Relaxed structures from a DFT study of Al(C2H5)3 adsorbed on Al/Sc-terminated Al3Sc(111) precovered with 2.5 Me-amd per nm²

They can include metastable forms and reference structures, such as a clean host or a free molecule. Learned potentials proposed many of the starting structures, and made any amorphous part.

A slab (Al85C26H60N10Sc28), relaxed in rev-vdW-DF2 with the first 56 atoms held:
209
Lattice="15.3199 0 0 -7.66 13.2674 0 0 0 27.5" pbc="T T F"
Sc 0 0 6
Al 7.66 0 6
Al 2.736 0.948 6
Al 10.396 0.948 6
Sc 5.471 1.895 6
Al 13.131 1.895 6
Al 0.547 2.843 6
Al 8.207 2.843 6
Al 3.283 3.791 6
Sc 10.943 3.791 6
Al -1.641 4.738 6
Al 6.019 4.738 6
Sc 1.094 5.686 6
Al 8.754 5.686 6
Al -3.83 6.634 6
Al 3.83 6.634 6
Al -1.094 7.581 6
Sc 6.566 7.581 6
Al 1.641 8.529 6
Al 9.301 8.529 6
Sc -3.283 9.477 6
Al 4.377 9.477 6
Al -0.547 10.424 6
Al 7.113 10.424 6
Al -5.471 11.372 6
Sc 2.189 11.372 6
Al -2.736 12.32 6
Al 4.924 12.32 6
Al 6.019 0.316 8.364
Al 13.678 0.316 8.364
Al 1.094 1.264 8.364
Sc 8.754 1.264 8.364
Al 3.83 2.211 8.364
Al 11.49 2.211 8.364
Sc -1.094 3.159 8.364
Al 6.566 3.159 8.364
Al 1.641 4.107 8.364
Al 9.301 4.107 8.364
Sc 4.377 5.054 8.364
Al 12.037 5.054 8.364
Al -0.547 6.002 8.364
Al 7.113 6.002 8.364
Al 2.189 6.95 8.364
Sc 9.848 6.95 8.364
Al -2.736 7.897 8.364
Al 4.924 7.897 8.364
Sc 0 8.845 8.364
Al 7.66 8.845 8.364
Al -4.924 9.793 8.364
Al 2.736 9.793 8.364
Al -2.189 10.74 8.364
Sc 5.471 10.74 8.364
Al 0.547 11.688 8.364
Al 8.207 11.688 8.364
Sc -4.377 12.636 8.364
Al 3.283 12.636 8.364
Al 4.323 0.62 10.714
Al -0.564 1.583 10.695
Al 7.095 1.568 10.692
Al 4.925 3.536 10.711
Al 12.537 3.463 10.716
Al 2.747 5.383 10.717
Sc -2.134 6.322 10.712
Al 8.174 7.271 10.742
Al -4.335 8.201 10.736
Sc 3.326 8.232 10.727
Al -1.642 9.173 10.736
Al 1.088 10.115 10.732
Al 3.798 11.092 10.745
Al 6.556 12.018 10.711
Al 1.593 12.946 10.746
Al -5.987 12.955 10.735
Sc 2.182 2.535 10.757
Al 9.799 2.475 10.827
Al -0.031 4.358 10.828
Sc 7.684 4.436 10.752
Al 10.385 5.427 10.799
Al 5.498 6.311 10.79
Al 0.549 7.322 10.79
Sc 8.749 10.097 10.802
Al -3.858 11.058 10.767
Sc -1.15 12.001 10.84
Sc 12.01 0.612 10.877
Al 6.012 9.229 10.88
Sc 5.425 1.903 12.941
Sc 0.038 0.038 12.977
Al 3.841 6.52 13.041
Al -3.751 6.653 13.043
Al 9.404 8.313 13.015
Al 1.696 8.623 13.009
Al 7.639 0.105 13.117
Al 13.288 1.971 13.053
Al 8.029 2.813 13.097
Al 3.432 3.827 13.057
Al -1.765 4.686 13.092
Sc 1.104 5.695 13.114
Al -0.52 10.268 13.089
Al -5.451 11.481 13.125
Sc 10.843 3.807 13.164
Sc 6.543 7.672 13.241
Sc -3.282 9.503 13.241
Al 4.377 9.619 13.187
Sc 2.159 11.429 13.235
Al 2.749 0.974 13.276
Al 10.295 0.966 13.296
Al 0.555 2.79 13.338
Al 5.999 4.768 13.268
Al -1.083 7.59 13.282
Al 7.109 10.57 13.275
Al 8.647 5.706 13.382
Al 4.958 12.338 13.482
Al -2.752 12.388 13.527
N 10.376 2.307 14.719
N 0.604 4.213 14.682
N -0.244 6.53 14.704
C 9.15 3.169 14.819
N 9.516 4.619 14.765
C -0.615 5.084 14.791
N 4.936 8.747 14.963
N 7.179 9.388 14.963
H 9.131 10.134 15.225
H 2.877 8.484 15.261
N -3.124 9.909 15.435
N 2.613 11.595 15.417
N 4.812 12.319 15.444
H 0.553 11.203 15.493
N -2.497 12.141 15.454
H 5.514 0.933 15.551
H 2.311 3.425 15.612
H -3.768 7.924 15.553
C 6.129 8.808 15.593
H 6.697 13.226 15.568
H 12.077 1.562 15.701
H 0.288 8.294 15.714
H 10.084 6.354 15.796
C 3.815 8.276 15.793
C 8.395 9.537 15.781
C 1.401 3.987 15.883
C 0.195 7.216 15.928
H 8.004 1.734 15.958
C 11.124 2.051 15.954
C 8.27 2.801 16.009
H 7.338 3.389 16.002
H -1.743 3.679 15.987
C -1.463 4.743 16.011
H -2.386 5.346 16.018
C 9.826 5.308 16.024
H 3.86 7.192 15.991
H 8.862 8.566 16.013
C -2.718 10.989 16.105
C 3.72 11.89 16.099
C 5.543 0.058 16.22
C -3.389 8.708 16.225
C 1.41 11.274 16.186
C 5.989 12.69 16.223
H 1.178 6.87 16.297
H 1.717 4.918 16.38
H 1.985 0.277 16.48
H 11.361 2.974 16.506
H 10.571 1.378 16.639
H 0.823 3.377 16.626
H 10.683 4.871 16.564
H 6.527 11.817 16.638
H -1.088 13.262 16.619
H 8.958 5.319 16.711
H -2.482 8.304 16.711
H 8.175 10.072 16.721
H 1.478 10.301 16.71
H -0.532 7.099 16.752
H 3.782 8.823 16.75
H 1.16 12.057 16.925
H 4.849 0.27 17.048
H 4.097 2.531 16.957
H 8.78 2.979 16.975
H -0.929 4.932 16.961
H 3.995 5.036 16.987
C 6.286 8.22 16.974
H -4.152 8.876 17.009
H 13.408 0.107 17.055
H 5.628 7.356 17.115
H 7.314 7.893 17.158
H -6.365 12.285 17.518
C -5.802 13.236 17.533
H 5.57 4.514 17.595
C -2.485 10.893 17.596
C 3.776 11.759 17.605
H 6.029 8.968 17.747
C 4.486 4.49 17.808
H -1.845 10.026 17.82
C 3.945 3.054 17.919
H 4.753 11.376 17.929
H -4.796 13.004 17.919
H 0.139 1.22 18.012
H 2.998 11.092 17.989
H -2.009 11.785 18.01
H -3.436 10.732 18.129
H 3.642 12.742 18.088
C 1.171 1.053 18.377
Al 2.057 2.825 18.481
H 4.561 2.484 18.645
H 4.319 5.068 18.732
H 1.179 5.201 18.882
H -0.951 3.76 19.01
H 1.035 0.692 19.416
C 1.136 4.27 19.48
C -0.318 3.972 19.886
H 1.735 4.499 20.382
H -0.789 4.809 20.428
H -0.381 3.088 20.54

A slab (Al85C26H60N10Sc28), relaxed in rev-vdW-DF2 with the first 56 atoms held:
209
Lattice="15.3199 0 0 -7.66 13.2674 0 0 0 32.5" pbc="T T F"
Sc 0 0 6
Al 7.66 0 6
Al 2.736 0.948 6
Al 10.396 0.948 6
Sc 5.471 1.895 6
Al 13.131 1.895 6
Al 0.547 2.843 6
Al 8.207 2.843 6
Al 3.283 3.791 6
Sc 10.943 3.791 6
Al -1.641 4.738 6
Al 6.019 4.738 6
Sc 1.094 5.686 6
Al 8.754 5.686 6
Al -3.83 6.634 6
Al 3.83 6.634 6
Al -1.094 7.581 6
Sc 6.566 7.581 6
Al 1.641 8.529 6
Al 9.301 8.529 6
Sc -3.283 9.477 6
Al 4.377 9.477 6
Al -0.547 10.424 6
Al 7.113 10.424 6
Al -5.471 11.372 6
Sc 2.189 11.372 6
Al -2.736 12.32 6
Al 4.924 12.32 6
Al 6.019 0.316 8.364
Al 13.678 0.316 8.364
Al 1.094 1.264 8.364
Sc 8.754 1.264 8.364
Al 3.83 2.211 8.364
Al 11.49 2.211 8.364
Sc -1.094 3.159 8.364
Al 6.566 3.159 8.364
Al 1.641 4.107 8.364
Al 9.301 4.107 8.364
Sc 4.377 5.054 8.364
Al 12.037 5.054 8.364
Al -0.547 6.002 8.364
Al 7.113 6.002 8.364
Al 2.189 6.95 8.364
Sc 9.848 6.95 8.364
Al -2.736 7.897 8.364
Al 4.924 7.897 8.364
Sc 0 8.845 8.364
Al 7.66 8.845 8.364
Al -4.924 9.793 8.364
Al 2.736 9.793 8.364
Al -2.189 10.74 8.364
Sc 5.471 10.74 8.364
Al 0.547 11.688 8.364
Al 8.207 11.688 8.364
Sc -4.377 12.636 8.364
Al 3.283 12.636 8.364
Al 4.326 0.618 10.722
Al -0.555 1.58 10.709
Al 7.095 1.569 10.692
Al 4.918 3.525 10.715
Al 12.543 3.465 10.719
Al 2.732 5.372 10.713
Sc -2.137 6.32 10.703
Al 8.169 7.267 10.731
Al -4.335 8.198 10.726
Sc 3.325 8.229 10.713
Al -1.643 9.174 10.72
Al 1.089 10.119 10.716
Al 3.804 11.094 10.745
Al 6.565 12.022 10.723
Al 1.599 12.95 10.737
Sc 2.177 2.52 10.79
Al 9.803 2.475 10.826
Al -0.028 4.357 10.842
Sc 7.681 4.432 10.753
Al 10.382 5.424 10.8
Al 5.499 6.306 10.775
Al 0.548 7.319 10.78
Sc 8.756 10.099 10.808
Al -3.854 11.056 10.764
Sc -1.148 12.005 10.826
Al -5.992 12.956 10.757
Sc 12.022 0.617 10.888
Al 6.015 9.232 10.876
Sc 0.049 0.05 13.026
Sc 5.425 1.894 12.957
Al 3.428 3.812 13.049
Al 3.856 6.515 12.995
Al -3.752 6.653 13.039
Al 9.4 8.298 12.993
Al 1.693 8.632 12.985
Al -0.518 10.279 13.049
Al 7.646 0.103 13.099
Al 13.314 1.99 13.072
Al 8.033 2.806 13.098
Al -1.763 4.704 13.101
Sc 1.107 5.721 13.128
Al -5.431 11.492 13.139
Sc 10.853 3.799 13.163
Al -1.092 7.611 13.221
Sc 6.544 7.655 13.22
Sc -3.284 9.5 13.22
Al 4.371 9.6 13.173
Sc 2.155 11.422 13.211
Al 10.302 0.958 13.292
Al 5.993 4.758 13.273
Al 7.114 10.551 13.275
Al 8.651 5.693 13.382
Al 2.749 1.002 13.462
Al 0.583 2.809 13.511
Al 4.957 12.313 13.461
Al -2.717 12.373 13.546
N 10.389 2.292 14.716
N 0.57 4.307 14.737
N -0.261 6.613 14.679
C 9.162 3.155 14.816
N 9.525 4.605 14.762
C -0.647 5.174 14.805
N 4.903 8.72 14.95
N 7.158 9.314 14.939
H 2.844 8.428 15.225
H 9.143 9.97 15.191
N -3.08 9.837 15.411
N 2.586 11.535 15.393
N -2.309 12.022 15.433
N 4.791 12.232 15.416
H 2.172 5.536 15.488
H 0.526 11.158 15.482
H 5.67 0.811 15.639
H -4.09 8.02 15.565
H 0.199 8.423 15.638
C 6.096 8.763 15.578
H 6.701 13.074 15.554
H 12.073 1.497 15.692
H 2.369 3.793 15.712
C 1.617 4.596 15.719
C 8.382 9.407 15.75
H 10.134 6.321 15.8
C 3.778 8.246 15.773
C 11.134 2.013 15.949
C 0.044 7.365 15.906
H 8.026 1.72 15.964
C 8.285 2.788 16.009
H 7.35 3.37 16.006
H -1.835 3.832 16.014
C -1.514 4.883 16.027
C 9.847 5.282 16.024
H -2.409 5.527 16.014
H 3.84 7.166 15.989
H 8.801 8.413 15.977
C -2.543 10.863 16.069
C 3.7 11.808 16.072
C -3.517 8.695 16.215
C 1.392 11.198 16.164
H -6.413 12.105 16.222
C 5.971 12.562 16.203
C -1.851 13.158 16.228
H 0.95 7.013 16.428
H -4.678 12.149 16.374
H 11.402 2.927 16.502
H -0.778 13.096 16.482
H 10.566 1.354 16.634
H -0.579 1.857 16.613
H 10.69 4.822 16.564
H -0.788 7.324 16.63
H -2.68 8.104 16.625
H 6.478 11.673 16.621
H 1.217 4.695 16.743
H 8.978 5.314 16.708
H 3.724 8.808 16.72
H 8.194 9.949 16.69
H 1.46 10.207 16.655
Al 1.957 1.194 16.865
H 1.163 11.956 16.936
C -5.604 12.469 16.881
H 4.384 2.283 16.971
H 8.798 2.972 16.972
H -0.982 5.056 16.981
C 6.247 8.194 16.968
H 5.745 13.254 17.028
H 5.541 7.377 17.147
H 7.256 7.808 17.138
H -4.171 8.999 17.053
H 5.23 0.01 17.156
C 0.193 1.985 17.389
H 0.318 3.074 17.49
C -2.181 10.742 17.532
C 3.492 2.255 17.616
C 3.774 11.651 17.575
H 3.164 3.305 17.706
H 6.059 8.976 17.726
H -1.985 9.7 17.809
H -1.287 11.334 17.766
H 4.725 11.184 17.87
H 2.957 11.042 17.972
H 3.739 12.633 18.076
H -5.554 10.702 18.218
H -2.997 11.111 18.174
C -5.714 11.797 18.262
H 14.821 0.355 18.71
C -0.316 1.441 18.738
H -6.704 11.953 18.719
H 4.273 0.72 19.002
C 3.869 1.745 19.022
H -4.978 12.192 18.981
H 14.058 1.918 19.055
H 0.411 1.612 19.55
H 4.629 2.376 19.51
H 2.996 1.728 19.696

A slab (Al85C26H60N10Sc28), relaxed in rev-vdW-DF2 with the first 56 atoms held:
209
Lattice="15.3199 0 0 -7.66 13.2674 0 0 0 32.5" pbc="T T F"
Sc 0 0 6
Al 7.66 0 6
Al 2.736 0.948 6
Al 10.396 0.948 6
Sc 5.471 1.895 6
Al 13.131 1.895 6
Al 0.547 2.843 6
Al 8.207 2.843 6
Al 3.283 3.791 6
Sc 10.943 3.791 6
Al -1.641 4.738 6
Al 6.019 4.738 6
Sc 1.094 5.686 6
Al 8.754 5.686 6
Al -3.83 6.634 6
Al 3.83 6.634 6
Al -1.094 7.581 6
Sc 6.566 7.581 6
Al 1.641 8.529 6
Al 9.301 8.529 6
Sc -3.283 9.477 6
Al 4.377 9.477 6
Al -0.547 10.424 6
Al 7.113 10.424 6
Al -5.471 11.372 6
Sc 2.189 11.372 6
Al -2.736 12.32 6
Al 4.924 12.32 6
Al 6.019 0.316 8.364
Al 13.678 0.316 8.364
Al 1.094 1.264 8.364
Sc 8.754 1.264 8.364
Al 3.83 2.211 8.364
Al 11.49 2.211 8.364
Sc -1.094 3.159 8.364
Al 6.566 3.159 8.364
Al 1.641 4.107 8.364
Al 9.301 4.107 8.364
Sc 4.377 5.054 8.364
Al 12.037 5.054 8.364
Al -0.547 6.002 8.364
Al 7.113 6.002 8.364
Al 2.189 6.95 8.364
Sc 9.848 6.95 8.364
Al -2.736 7.897 8.364
Al 4.924 7.897 8.364
Sc 0 8.845 8.364
Al 7.66 8.845 8.364
Al -4.924 9.793 8.364
Al 2.736 9.793 8.364
Al -2.189 10.74 8.364
Sc 5.471 10.74 8.364
Al 0.547 11.688 8.364
Al 8.207 11.688 8.364
Sc -4.377 12.636 8.364
Al 3.283 12.636 8.364
Al 7.124 1.598 10.725
Sc 2.241 2.539 10.73
Al 12.554 3.464 10.737
Al 0.033 4.399 10.713
Sc 7.703 4.439 10.733
Al 2.774 5.374 10.718
Al 5.483 6.329 10.723
Al 0.523 7.295 10.738
Al -4.383 8.22 10.709
Sc 3.268 8.2 10.726
Al -1.607 9.153 10.739
Al 5.977 9.161 10.745
Al -3.845 11.055 10.68
Sc -1.113 12.013 10.738
Al 1.648 12.939 10.731
Al -6.063 12.954 10.708
Al 4.341 0.578 10.83
Sc 12.028 0.638 10.844
Al -0.569 1.634 10.803
Al 9.865 2.529 10.776
Al 4.933 3.521 10.781
Sc -2.198 6.292 10.813
Al 8.187 7.298 10.753
Al 1.057 10.091 10.761
Al 3.792 11.039 10.753
Al 6.503 11.953 10.831
Al 10.385 5.439 10.856
Sc 8.737 10.093 10.864
Al 7.765 0.069 12.936
Al -1.496 4.534 13.036
Al 6.033 4.862 13.002
Sc 1.105 5.701 13.001
Sc -3.258 9.495 12.978
Al -5.291 11.466 13.022
Sc 15.26 0.029 13.135
Al 2.64 0.905 13.11
Sc 5.471 1.93 13.126
Al 8.249 2.769 13.062
Al 0.66 2.894 13.122
Al 4.332 9.509 13.12
Al 4.77 12.227 13.142
Sc 10.983 3.895 13.196
Al 8.712 5.8 13.208
Al 3.793 6.548 13.153
Al -1.08 7.624 13.225
Sc 6.523 7.647 13.219
Al 1.595 8.477 13.182
Al -0.617 10.379 13.178
Al 7.036 10.439 13.247
Sc 2.092 11.337 13.243
Al -3.865 6.759 13.259
Al 13.076 1.916 13.377
Al 3.272 3.841 13.352
Al 9.328 8.539 13.445
Al -2.709 12.27 13.365
Al 10.341 0.999 13.489
N 5.047 0.433 14.693
N 4.165 2.747 14.732
N 7.185 11.767 14.661
N 13.922 0.791 14.763
C 3.816 1.291 14.806
C 5.938 12.594 14.84
N 11.419 5.521 14.998
N 9.122 5.164 15.108
H -1.84 5.941 15.133
H 7.054 4.936 15.299
N 10.162 0.782 15.438
N 6.983 7.91 15.399
N 9.197 8.582 15.412
N 1.896 11.81 15.405
H 4.921 7.531 15.482
H -4.25 9.515 15.494
H -6.342 11.119 15.539
H 1.666 9.732 15.581
H -0.95 12.814 15.624
H 11.111 2.62 15.656
H 4.757 4.487 15.748
C 10.297 5.267 15.726
H -0.785 2.533 15.772
C -2.666 5.639 15.792
C 8.014 11.551 15.85
C 5.895 0.247 15.879
C 7.953 4.808 15.917
C 2.97 0.936 16.022
H 2.036 1.52 16.024
C 14.29 1.484 16.007
C 4.503 3.44 15.983
H 4.89 11.133 16.043
H -4.944 13.133 16
C 8.089 8.216 16.078
C 5.206 12.187 16.111
C 2.019 12.959 16.063
H 6.373 1.184 16.219
H 7.982 3.755 16.247
C 5.77 7.657 16.175
C -4.944 8.984 16.169
C 1.541 10.632 16.201
C 10.471 1.945 16.253
H -2.377 4.677 16.25
H 4.318 12.808 16.251
H -7.088 12.485 16.388
H -0.147 1.052 16.506
H 5.368 2.994 16.505
H 0.487 10.641 16.538
H 9.571 2.506 16.559
H -2.749 6.409 16.577
H -4.387 8.13 16.596
H 7.543 10.85 16.562
H 13.46 1.485 16.739
H 3.652 3.46 16.688
H -2.325 13.08 16.729
H 7.841 5.464 16.794
H 5.825 6.731 16.779
H 5.513 8.5 16.843
H 3.499 1.14 16.972
H -5.18 9.69 16.985
H 5.845 12.297 17.007
H 2.196 10.516 17.084
H 11.044 1.687 17.163
C 10.42 5.089 17.222
H 11.268 4.441 17.475
C 1.646 13.051 17.526
C 8.104 8.173 17.591
H 9.52 4.666 17.671
H 10.615 6.064 17.698
H 8.984 0.796 17.796
H 0.833 12.358 17.769
H 7.408 7.422 17.981
H 9.104 7.953 17.981
H 7.797 9.146 18.011
H 2.504 12.789 18.17
H 0.672 10.297 19.311
H 1.888 9.084 19.735
C 1.2 9.831 20.159
H 1.824 10.612 20.622
H -0.409 8.454 20.667
C 0.232 9.201 21.173
H -0.486 9.963 21.533
H 3.486 8.089 22.132
H -1.776 6.767 22.752
Al 1.03 8.339 22.761
C 2.981 8.414 23.062
H 3.264 9.48 23.157
H -2.073 8.324 23.529
C -1.63 7.329 23.688
C -0.142 7.424 24.062
H 3.304 6.545 24.167
H 0.268 6.414 24.252
C 3.521 7.62 24.262
H 4.612 7.72 24.379
H -2.23 6.826 24.463
H -0.03 7.941 25.035
H 3.063 7.951 25.207

A slab (Al84C20H45N10Sc28), relaxed in rev-vdW-DF2 with the first 56 atoms held:
187
Lattice="15.3199 0 0 -7.66 13.2674 0 0 0 27.5" pbc="T T F"
Sc 0 0 6
Al 7.66 0 6
Al 2.736 0.948 6
Al 10.396 0.948 6
Sc 5.471 1.895 6
Al 13.131 1.895 6
Al 0.547 2.843 6
Al 8.207 2.843 6
Al 3.283 3.791 6
Sc 10.943 3.791 6
Al -1.641 4.738 6
Al 6.019 4.738 6
Sc 1.094 5.686 6
Al 8.754 5.686 6
Al -3.83 6.634 6
Al 3.83 6.634 6
Al -1.094 7.581 6
Sc 6.566 7.581 6
Al 1.641 8.529 6
Al 9.301 8.529 6
Sc -3.283 9.477 6
Al 4.377 9.477 6
Al -0.547 10.424 6
Al 7.113 10.424 6
Al -5.471 11.372 6
Sc 2.189 11.372 6
Al -2.736 12.32 6
Al 4.924 12.32 6
Al 6.019 0.316 8.364
Al 13.678 0.316 8.364
Al 1.094 1.264 8.364
Sc 8.754 1.264 8.364
Al 3.83 2.211 8.364
Al 11.49 2.211 8.364
Sc -1.094 3.159 8.364
Al 6.566 3.159 8.364
Al 1.641 4.107 8.364
Al 9.301 4.107 8.364
Sc 4.377 5.054 8.364
Al 12.037 5.054 8.364
Al -0.547 6.002 8.364
Al 7.113 6.002 8.364
Al 2.189 6.95 8.364
Sc 9.848 6.95 8.364
Al -2.736 7.897 8.364
Al 4.924 7.897 8.364
Sc 0 8.845 8.364
Al 7.66 8.845 8.364
Al -4.924 9.793 8.364
Al 2.736 9.793 8.364
Al -2.189 10.74 8.364
Sc 5.471 10.74 8.364
Al 0.547 11.688 8.364
Al 8.207 11.688 8.364
Sc -4.377 12.636 8.364
Al 3.283 12.636 8.364
Sc 12.07 0.625 10.668
Al -0.573 1.617 10.708
Al 7.117 1.578 10.731
Sc 7.66 4.406 10.734
Al 0.525 7.252 10.73
Al -4.429 8.203 10.698
Sc 3.285 8.237 10.75
Al -1.634 9.146 10.682
Al 6.063 9.131 10.73
Al -3.847 11.089 10.709
Al 6.553 11.946 10.729
Al -5.995 12.95 10.707
Al 4.344 0.608 10.77
Sc 2.152 2.535 10.817
Al 9.863 2.513 10.759
Al 4.892 3.52 10.767
Al 12.592 3.469 10.766
Al -0.019 4.433 10.761
Al 2.73 5.381 10.782
Al 10.372 5.372 10.798
Sc -2.238 6.322 10.803
Al 5.454 6.295 10.787
Al 8.205 7.263 10.808
Al 1.062 10.072 10.832
Al 3.855 11.072 10.753
Sc -1.09 12.018 10.771
Al 1.636 12.993 10.805
Sc 8.772 10.114 11.261
Sc -3.334 9.456 12.92
Sc -7.641 13.253 12.92
Sc 5.468 1.878 13.038
Al -1.048 7.682 13.045
Al 4.597 9.565 13.015
Al 10.487 0.988 13.069
Al 8.192 2.72 13.147
Al -1.59 4.632 13.05
Al 8.775 5.678 13.13
Al 3.805 6.593 13.09
Al -0.696 10.367 13.111
Sc 2.205 11.396 13.145
Al 2.729 0.898 13.191
Al 13.185 1.866 13.151
Al 3.38 3.814 13.197
Sc 10.944 3.782 13.233
Al 6.005 4.695 13.219
Al 1.625 8.523 13.233
Al -2.787 12.282 13.192
Al 4.979 12.357 13.157
Sc 1.095 5.661 13.267
Sc 6.588 7.56 13.289
Al 7.616 0.008 13.361
Al 0.489 2.783 13.468
Al -3.684 6.657 13.574
Al 9.412 8.365 13.706
Al 7.127 10.494 13.691
Al -5.418 11.411 13.703
N 1.696 9.854 14.665
N 0.836 12.171 14.727
C 0.471 10.721 14.798
N 0.635 2.892 15.42
N 10.962 4.15 15.418
N 1.143 5.149 15.432
N -3.156 6.127 15.432
H 4.897 7.002 15.435
H -0.226 0.991 15.519
N 6.914 7.563 15.489
H 9.433 2.743 15.62
H 1.386 7.219 15.591
H -2.116 7.926 15.6
N 9.122 8.246 15.645
H 3.322 8.924 15.621
N 7.321 10.897 15.622
H 9.203 0.598 15.74
N -5.749 11.532 15.658
H 5.366 10.191 15.756
H -3.699 11.889 15.826
H -4.25 8.95 15.892
C 2.532 9.657 15.857
H -0.589 9.296 16.031
C -0.36 10.371 16.029
H -1.311 10.929 16.023
C 1.206 12.846 15.979
C 1.005 3.995 16.085
C 11.733 5.022 16.061
C -2.197 6.972 16.138
C 0.339 1.679 16.174
C 10.256 3.153 16.223
C 1.531 6.321 16.212
H -1.189 6.521 16.156
C 5.71 7.095 16.175
C 7.995 7.803 16.226
H 3.036 10.582 16.187
C 8.391 11.38 16.273
C 6.08 10.743 16.38
C -4.604 11.995 16.443
H 1.252 1.155 16.508
H 10.902 2.302 16.513
H 2.597 6.301 16.51
C 10.252 8.55 16.51
H 2.033 12.347 16.512
H 5.834 6.093 16.625
H 5.613 11.713 16.633
H 1.954 9.261 16.712
H 0.349 12.929 16.674
H -4.676 13.063 16.719
H -0.307 1.872 17.049
H 10.632 7.657 17.033
H 5.358 7.801 16.95
H 0.163 10.607 16.975
H 9.804 3.589 17.131
H 0.916 6.459 17.121
H -2.501 7.199 17.175
H -5.312 9.314 17.268
H 6.227 10.169 17.312
H -4.453 11.401 17.36
C 12.175 4.772 17.487
C 1.282 3.923 17.571
H -2.055 4.902 17.563
C 8.018 7.548 17.717
C 8.226 11.77 17.726
H 11.929 3.76 17.817
H 2.135 4.561 17.834
H 1.509 2.901 17.893
H 8.773 6.778 17.948
H 7.317 12.374 17.855
H 7.056 7.206 18.105
H -6.246 12.344 18.105
H 0.417 4.277 18.157
H 11.717 5.487 18.191
H 8.313 8.451 18.272
H 8.104 10.879 18.363
